Q: What does linear response in PBEsol, with spin-orbit coupling give for Cu3Au-type PbPt₃?
A: The electron-phonon coupling λ, with spin-orbit coupling is 0.20.